{"formula": "ferroelectric orthorhombic HfO2", "case": "defect pair of a Zr-for-Hf substitution and a Si-for-Hf substitution, charge +1, spin 1/2, about C1 symmetry, nucleus: Hf with 7 O at 2.10 to 2.24 Å, 3.62 Å from the atom with the most spin", "xc": "PBEsol on HSE06 geometries", "remark": "the electron may be partly the host's own; the isotropic part lacks core polarization", "¹⁷⁷Hf Fermi contact hyperfine interaction [MHz]": -9.19, "dipolar ¹⁷⁷Hf hyperfine coupling constant T (A∥ = a_iso + 2T) [MHz]": 0.18}
{"formula": "ordered Hf0.5Zr0.5O2", "sg": "Pc", "case": "defect pair of a Ta-for-Hf substitution and a N-for-O substitution, polar orthorhombic phase, Hf and Zr in alternate (001) planes, charge -1, spin 1/2, on the O site with 2 Hf and 2 Zr at a mean 2.19 Å, about C1 symmetry, nucleus: Hf with 7 O at 2.03 to 2.29 Å, 3.82 Å from the atom with the most spin", "xc": "DD-PBE0 on HSE06 geometries", "remark": "hardly checked against measurements for such a metal; the isotropic part lacks core polarization", "¹⁷⁷Hf Fermi contact hyperfine interaction [MHz]": 2.97, "dipolar ¹⁷⁷Hf hyperfine coupling constant T (A∥ = a_iso + 2T) [MHz]": 0.46}
{"formula": "hafnon (HfSiO4)", "case": "defect pair of an interstitial H atom and a B-for-Si substitution, charge +1, spin 1/2, about C1 symmetry, nucleus: Hf with 8 O at 2.05 to 2.33 Å, 2.33 Å from the atom with the most spin", "xc": "DD-PBE0 on HSE06 geometries", "remark": "the isotropic part lacks core polarization", "¹⁷⁷Hf Fermi contact hyperfine interaction [MHz]": -9.94, "dipolar ¹⁷⁷Hf hyperfine coupling constant T (A∥ = a_iso + 2T) [MHz]": -0.68}